DFT results

crystal	space group	case	functional	remark	result
(100)-oriented tetragonal Cs2PbCl2Br2 surface	I4/mmm	14.0 Å thin film	HSE06	-	surface energy σ 0.1 J/m²
zinc-blende GaAs	F-43m	Na substituting for Ga, 1 in 16	HISS	doubtful	net μ_spin per cell 0.250 Bohr magnetons; largest on-site spin moment 0.020 Bohr magnetons
orthorhombic CuAl2O4	Fddd	nickel atom occupying a copper lattice site (Ni_Cu), on 1 of 4 sublattice sites	PBEsol+DMFT	-	maximum long-time d-shell magnetic moment in the paramagnetic phase 1.910 Bohr magnetons; largest instantaneous d-electron local moment 1.934 Bohr magnetons
YHf2Rh3	P4/mmm	-	r2SCAN	-	lattice parameter a 3.243 Å; c-axis lattice parameter 10.44 Å
B2 GdAl	Pm-3m	(110) surface, 5.1 Å film	r2SCAN	-	computed Eg 0.0 eV
(11-20)-oriented trigonal Y3PtZn2 surface	P-3m1	9.8 Å thin film	MS-B86bl	-	density of states within about 0.2 eV of the Fermi energy 0.666 states/eV per atom
(11-20)-oriented hexagonal NbIrCo surface	P63/mmc	8.4 Å thin film	r2SCAN	-	density of states within about 0.2 eV of the Fermi energy 0.830 states/eV per atom
monoclinic La2Ni3PdAu3	Cm	-	HSE06	-	cell volume per atom 18 Å³/atom
(10-10)-oriented hexagonal ZrNi2Si surface	P63/mmc	3.4 Å thin film	r2SCAN+rVV10	-	surface energy σ 2.9 J/m²
(001)-oriented tetragonal Ag4TeO5 surface	I4/m	5.9 Å thin film	PET-OMAD-S (machine-learned potential)	-	surface energy σ 0.6 J/m²
monoclinic Cs2CuAgCrTe4	Cm	-	r2SCAN	-	cell volume per atom 32 Å³/atom
Ag5Sn	-	(010)-cut slab, ~9 Å thick ({110} of the parent cubic lattice), outermost Ag replaced by Au	HISS	-	electron work function 4.5 eV
(001)-oriented tetragonal Ca2BiF surface	P4/nmm	8.8 Å thin film	SCAN+rVV10	-	ionization potential 3.3 eV
6R-TaSe2	R3m	silicon atom occupying a selenium lattice site (Si_Se) (site 3 of 4), on 1 of 16 sublattice sites	rev-vdW-DF2	doubtful: it includes the strain energy of another functional's geometry	energy of substitution 2.6 eV
(001)-oriented tetragonal HfTaSi surface	I4/mmm	7.2 Å thin film	HSE06	-	density of states within about 0.2 eV of the Fermi energy 0.445 states/eV per atom
trigonal Pd2Cd5In	P3m1	-	r2SCAN	-	density 9.158 g/cm^3; mean distance to the closest neighbouring atom 2.747 Å; lattice parameter a 4.683 Å; c-axis lattice parameter 8.496 Å; In–neighbour distance averaged over the 3 closest atoms 2.909 Å; Cd–neighbour distance averaged over the 3 closest atoms 2.826 Å
V8CrW3	C2/m	-	PBEsol	-	density 10.36 g/cm^3; mean distance to the closest neighbouring atom 2.537 Å; lattice parameter a 8.627 Å; lattice parameter b 6.007 Å; c-axis lattice parameter 6.613 Å; lattice parameter β (conventional cell) 108.9 deg
tetragonal CdZn2SeTe2	I-4m2	-	r2SCAN	-	cell volume per atom 29 Å³/atom
MnAlTe4	P2/m	sheet, 1 layer	mBEEF	-	magnetization M 0.5 Bohr magnetons per atom
triclinic Ba8SrPt4	P-1	neutral barium self-interstitial (Ba_i), 26 atoms per supercell	optPBE-vdW	-	density of states within about 0.4 eV of the Fermi energy 0.763 states/eV per atom
(0001)-oriented hexagonal CrAl3 surface	P63/mmc	4.5 Å thin film	LDA	doubtful	electron work function 4.8 eV
rhombohedral Mg2SeI2	R-3m	two-dimensional crystal, 1-layer-thick film	rMS-RPBEl	doubtful: it includes the strain energy of another functional's geometry	formation enthalpy -1.1 eV atom⁻¹
Mo3VSe7Te	Cm	As substituting for Se (site 3 of 5), 1 in 28	HSE12	-	density of states within about 0.4 eV of the Fermi energy 0.265 states/eV per atom
orthorhombic Si3Ge	Fmm2	-	GFN1-xTB (tight binding)	-	maximum phonon frequency at Γ (simulation cell) 452.3 cm^-1; ΔH_mix from the I4/mmm end members Si and Ge -77.00 meV atom⁻¹